First-principles data

Task: estimate the r2SCAN result for tetragonal Cd2SnGeP4 (101) (I-4) (a half-occupied layer of P termination above Cd, P and Sn, from the bulk band edges).
Answer: conduction band minimum below the vacuum level 3.84 eV

Task: estimate the r²SCAN with HSE06 band edges result for the F_O defect in beta-silver metavanadate (Cm) (at (0.29, 0, 0.62), Wyckoff 2a) (remark: further charges may be stable).
Answer: N_unpaired (q = +1) 0.00 and N_unpaired (q = 0) 1

Task: estimate the HSE06 result for the S_N defect in monoclinic Sr(SCN)2 (strontium thiocyanate) (C2/c).
Answer: (+/0) level relative to the valence band maximum 2.34 eV, (+/0) level's depth below the conduction band minimum 2.67 eV, (0/-) level relative to the valence band maximum 3.31 eV, (0/-) level's depth below the conduction band minimum 1.70 eV, (-/2-) level relative to the valence band maximum 3.44 eV and (-/2-) level's depth below the conduction band minimum 1.57 eV

Q: What does r²SCAN+U give for a neutral Al vacancy in Ca2MnAlO5 (Ima2) (Al-rich)?
A: The ΔEf is 8.18 eV.

Q: What does r²SCAN with HSE06 band edges give for the P_N defect in sinoite (disilicon dinitride oxide) (Δμ at the growth limit of lowest defect ΔHf) (remark: further charges may be stable)?
A: The defect formation enthalpy with the Fermi energy at midgap is 2.18 eV.

Q: What does r²SCAN with HSE06 band edges give for interstitial K in K2Zn(H2P2O7)2·2H2O (P-1) (in the growth that favours it most)?
A: The defect formation energy at the valence band maximum (q = +1) is -1.57 eV.

Q: What does HSE06 give for a random solid solution of MgxMn1−xSe (x = 0.75) (F-43m)?
A: The computed band gap Eg is 3.32 eV.

Task: estimate the r2SCAN result for the (11-20) surface plane of hexagonal ZnO (zinc oxide) (P63mc) (ZnO termination above ZnO).
Answer: direction-averaged surface stress (tensile positive) -0.5 N/m

Task: estimate the r²SCAN+U result for a random alloy of BaMo0.75Sn0.25O3 (P4/mmm).
Answer: enthalpy of mixing -4.1 meV per atom, enthalpic interaction parameter -0.109 eV per shared site, net spin magnetic moment per atom 0.00 μ_B/atom, calculated density 6.92 g/cm³ and (V − V_Vegard)/V_Vegard 0.5 %

Task: estimate the HSE06 result for Sn on Sb's site in BaSbO2Cl (Cmcm).
Answer: (+/0) level relative to the valence band maximum 0.91 eV, (+/0) level's depth below the conduction band minimum 3.07 eV, (0/-) level relative to the valence band maximum 1.42 eV and (0/-) level's depth below the conduction band minimum 2.56 eV

Q: What does r2SCAN give for a dilute solid solution of antimony in epsilon-iron monosilicide (P213) (remark: it replaces Si; with a chemical potential of -0.4 eV for the replaced atom)?
A: The dissolution energy from the elemental solute is 2.22 eV.

Task: estimate the r²SCAN+U result for monoclinic strontium magnesium cobalt fluoride SrMgCo2F8 (011) (P2/m) (a half-occupied layer of MgF2 termination above F).
Answer: local moment on the cobalt atoms nearest the surface 2.55 Bohr magnetons

Q: What does HSE06 give for orthorhombic calcium manganese oxide Ca4Mn2O7 (001) (Cmce) (O termination above Ca2MnO2, from the bulk band edges)?
A: The conduction band minimum below the vacuum level is 1.76 eV.

Q: What does r2SCAN give for hexagonal vanadium gallium aluminum nitride V4GaAlN2 (10-11) (P-6m2) (a half-occupied layer of N termination above Al)?
A: The E_vac − EF is 4.22 eV.

Q: What does r²SCAN with HSE06 band edges give for the V_S defect in hexagonal terbium copper tin sulfide Tb3CuSnS7 (P63) (Wyck. 6c, x/a = 0.08, y/b = 0.56, z/c = 0.26) (remark: further charges may be stable; 4f levels left out)?
A: The (2+/0) level relative to the valence band maximum is 0.75 eV and the (2+/0) level's depth below the conduction band minimum is 1.81 eV.

Task: estimate the r2SCAN result for monoclinic La-Mg-Pt-Zn compound La2MgPt2Zn3 (001) (Cm) (Zn termination above LaPt).
Answer: E_vac − EF 3.85 eV